Simulation summary

With PET-OMat-S (machine-learned potential), we obtain for NiCu₅Al₂ in R-3m a VRH shear modulus G of 32.91 GPa, a VRH Young's modulus of 91.62 GPa, a C11 of 248.1 GPa, a C12 of 106.9 GPa, a C13 of 70.33 GPa and a C33 of 281.8 GPa.
Calculations on VZrC₂ in P4/mmm with MACE-MPA-0 (machine-learned potential) yield a VRH shear modulus G of 151.6 GPa, a VRH Young's modulus of 376.9 GPa, a C11 of 430.9 GPa, a C12 of 190.7 GPa, a C13 of 100.6 GPa and a C33 of 552.9 GPa.
Calculations on ordered GaTe₀.₅Se₀.₅ in P3m1 with LDA yield a VRH shear modulus G of 19.38 GPa, a VRH Young's modulus of 48.04 GPa, a C11 of 88.71 GPa, a C12 of 25.33 GPa and a C13 of 13.57 GPa.
Calculations on Al₅NP₃As in Imm2 with r²SCAN yield a VRH shear modulus G of 55.91 GPa, a VRH Young's modulus of 141.2 GPa, a polycrystalline Poisson's ratio ν (Hill average) of 0.263, an empirical-model Hv of 8.442 GPa and a longitudinal wave speed cL in a polycrystal of 7.796 km/s.
With optB88-vdW, we obtain for ZrPtSi in F-43m a VRH shear modulus G of 59.96 GPa, a VRH Young's modulus of 159.2 GPa, a C11 of 216.9 GPa, a C12 of 123.0 GPa and a C44 of 70.63 GPa.
With MACE-MPA-0 (machine-learned potential), we obtain for InGaAl₂O₆ in Cm a VRH shear modulus G of 70.76 GPa, a VRH Young's modulus of 183.4 GPa, a polycrystalline Poisson's ratio ν (Hill average) of 0.296, a longitudinal wave speed cL in a polycrystal of 7.008 km/s, a speed of sound (shear waves, polycrystal) of 3.772 km/s and a Debye temperature (elastic) of 560.9 K.
Calculations on ScCoBC in P4mm with MACE-MPA-0 (machine-learned potential) yield a VRH shear modulus G of 54.78 GPa, a VRH Young's modulus of 148.6 GPa, a C11 of 277.6 GPa, a C12 of 121.5 GPa, a C13 of 102.5 GPa and a C33 of 350.1 GPa.
With SevenNet-0+D3(BJ) (machine-learned potential), we obtain for Hg₃PO₄Br in P2₁3 a VRH shear modulus G of 5.70 GPa, a VRH Young's modulus of 16.26 GPa, a C11 of 40.42 GPa, a C12 of 34.18 GPa, a C44 of 8.54 GPa and a polycrystalline Poisson's ratio ν (Hill average) of 0.425.
Calculations on Cd2Zn3SeTe4 in Imm2 with Stillinger-Weber (force field) yield a VRH shear modulus G of 21.83 GPa and a VRH Young's modulus of 57.27 GPa.
With GGA-PBE, we obtain for BaCaSn₂O₆ in P4/mmm a VRH shear modulus G of 81.15 GPa, a VRH Young's modulus of 204.1 GPa, a C11 of 264.0 GPa, a C12 of 83.20 GPa and a C13 of 75.16 GPa.
Calculations on Th₂FeN₃ in Immm with MACE-MPA-0 (machine-learned potential) yield a VRH shear modulus G of 82.65 GPa, a VRH Young's modulus of 215.2 GPa, a highest phonon frequency at q = 0 for the cell used in the calculation of 573.0 cm^-1, a polycrystalline Poisson's ratio ν (Hill average) of 0.302, a longitudinal wave speed cL in a polycrystal of 5.174 km/s and a speed of sound (shear waves, polycrystal) of 2.757 km/s.
With PET-MAD-S 1.6 (machine-learned potential), we obtain for CdHgZn3Se5 in Imm2 a VRH shear modulus G of 22.58 GPa, a VRH Young's modulus of 59.58 GPa, a polycrystalline Poisson's ratio ν (Hill average) of 0.320, a longitudinal wave speed cL in a polycrystal of 3.779 km/s, a speed of sound (shear waves, polycrystal) of 1.946 km/s and a Debye temperature (elastic) of 221.3 K.
With SevenNet-l3i5 (machine-learned potential), we obtain for SrHfCu₁₀ in P6/mmm a VRH shear modulus G of 36.15 GPa, a VRH Young's modulus of 97.71 GPa, a C11 of 152.7 GPa, a C12 of 87.19 GPa, a C13 of 81.94 GPa and a C33 of 180.0 GPa.
Calculations on CdCl2 in Pnnm (on the lattice of CaCl2) with PET-OMAD-S (machine-learned potential) yield a VRH shear modulus G of 7.39 GPa, a VRH Young's modulus of 19.22 GPa, a polycrystalline Poisson's ratio ν (Hill average) of 0.301, a longitudinal wave speed cL in a polycrystal of 2.660 km/s, a speed of sound (shear waves, polycrystal) of 1.419 km/s and a Debye temperature (elastic) of 156.1 K.
With MACE-MPA-0 (machine-learned potential), we obtain for Ti₂WCoSi₄ in Pm a VRH shear modulus G of 63.26 GPa and a VRH Young's modulus of 168.4 GPa.
Calculations on VNbCSi in R3m with PET-MAD-S 1.6 (machine-learned potential) yield a VRH shear modulus G of 92.30 GPa, a VRH Young's modulus of 238.9 GPa, a C11 of 292.9 GPa, a C12 of 114.2 GPa, a C13 of 153.2 GPa and a C33 of 326.7 GPa.